Computed values

[PBEsol (partly with r2SCAN force constants) + T-matrix and Boltzmann transport] cubic AlSb (aluminum antimonide) (F-43m), Cl atom occupying a Sb lattice site (ClSb), charge state 0, off-center Cl resembling a vacancy-interstitial pair, defect density 1e20 cm⁻³ (remark: the same calculation in r2SCAN missed its lab check; rough, as a distortion around the defect is nearly unstable): phonon thermal conductivity at 300 K with the defect's mass mismatch but unchanged force constants = 28.3 W/m·K, lattice thermal conductivity κ_L at 300 K including only the force-constant perturbation of the defect = 11.6 W/m·K
[HSE06 hybrid DFT] Zn on Al's site near the interface of amorphous Al2O3 on amorphous InGaZn4O7, 0.9 Å into the amorphous Al2O3 from interface 2, at a site bonded to 5 O (remark: one site in one model; this method missed its lab check): a_iso (17O, atom with the most spin, q = 0) = -53.0 MHz
[r2SCAN ΔSCF on r2SCAN+rVV10 geometries] α-cristobalite SiO2(101) surface with 4.9 single silanol groups per nm², C atom (in C2H3Cl2HfO2; bonded to 2 O and C) of the adsorbed product of the step O-HfCl3* + AcOH → O-HfCl2(OAc)* + HCl (earlier: HfCl4 binds at O-H and loses Cl as HCl), surface coverage 0.61 nm⁻² (remark: not checked against measurements; the product may have lower forms; less sure, as electrons probably drifted into a level that the hole pulls down): C 1s CLS vs. the C site with 2 O and one C as bonded neighbors in gas-phase AcOH = -0.27 eV, C 1s BE shift due to final-state effects (ref. C bound to 2 O and C in AcOH vapour) = -1.36 eV
[r2SCAN on HSE06 geometries] monoclinic ZrO2 (P21/c), Al on Zr's site next to F on O's site, charge +1, spin 1/2, on the O site with 3 Zr at a mean 2.09 Å, about C1 symmetry, nucleus: O with 1 Al at 1.93 Å and 3 Zr at 2.24 to 2.77 Å, 2.38 Å from the atom with the most spin (remark: a lower, rearranged state exists; in a test radical the isotropic part was over 25% off the all-electron value): isotropic hyperfine interaction with the oxygen-17 nucleus = -42.3 MHz, ¹⁷O anisotropic hfi parameter (A∥ − a)/2 = -35.0 MHz
[r2SCAN meta-GGA] amorphous multicomponent oxide with In, Ga and Zn cations in a mole ratio of 2:1:1, In atom (neighbours O at 2.04, 2.09, 2.30 and 2.37 Å; H at 1.73 Å; nearest metal In at 3.34 Å; 1.73 Å from the defect) at an O vacancy holding two H (charge 0; as two H on metals; the missing O was bonded to 3 In; nearest metals In at 1.9 Å, In at 2.1 Å, In at 2.3 Å, In at 3.1 Å and Ga at 3.4 Å) (remark: not checked against measurements; a learned potential made the glass; with the core hole its sign may differ): In 1s XPS binding energy shift (initial-state approximation) referenced to the mean of all In sites in the defect-free film = 0.33 eV, ΔE_B(In 1s, initial state) with respect to the same site in the defect-free cell = 0.00 eV
[r2SCAN meta-GGA] hafnon (hafnium orthosilicate), N–Ti defect pair (NO–TiHf), charge -1, atom: Ti with 1 N at 1.83 Å and 7 O at 2.08 to 2.49 Å, part of the defect: ground-state q_Bader(Ti) = 2.28 e
[DD-r2SCAN] HfZrO4 (HZO) (Pc), Si atom occupying a Hf lattice site (SiHf), net magnetization 0 μB (q = 0), 1 μB (q = -1), metastable geometry for q = 0 (remark: the host also self-traps holes; such values missed their lab check): classical (Franck-Condon) emission energy for radiative hole capture at charge -1 = 2.98 eV
[TASK on r2SCAN+rVV10 geometries] 2H-MoS2 (P63/mmc) with a substitutional Ta_Mo density of 5.8×10²⁰ cm⁻³ (3.12% of the Mo sublattice), layered bulk crystal, periodic neutral dopants, pristine r2SCAN+rVV10 cell, no SOC (remark: the same calculation in HSE06 missed its lab check): rigid-band optical effective mass of the undoped host along the c axis at the same hole density = 1.05 m_0, optical mass for E ⊥ c in the rigid-band model of the undoped crystal at matched hole density = 0.727 m_0